First-principles data

Crystal  System  Functional  Nearest-neighbour N_ads–Mo_surf distance [Å]
atomic nitrogen adsorbed on molybdenum (110) with CH2CHCH2 preadsorbed at 2.7 per nm²  1.12 nm² cell  rev-vdW-DF2  1.96